According to HSE06-D3(BJ)//r2SCAN+rVV10, the reaction Cl* + B2H6 → H* + B2H5Cl on Si(100)-(2×1), with one Cl on each dimer atom (1.18 nm² cell) (remark: r2SCAN+rVV10 missed its lab check on barriers) has an activation barrier (from the adsorbed state) of 1.86 eV and a transition-state energy (relative to the separated reactants) of 1.66 eV. At the RPBE//r2SCAN+rVV10 level, the etch step (*O)3ZrF + H2O(g) → (*O)2ZrF(OH)···*OH (H2O adding across the Zr-O back bond; Zr in place of the reacting Si atom) on OH-terminated SiO₂(101) (α-cristobalite, single silanols, 4.9 OH nm⁻²) (A_cell = 1.63 nm²) (remark: r2SCAN+rVV10 missed its lab check on barriers) shows an activation barrier (from the adsorbed state) of 0.80 eV, a transition-state energy (relative to the separated reactants) of 0.33 eV and a reverse barrier of 0.12 eV.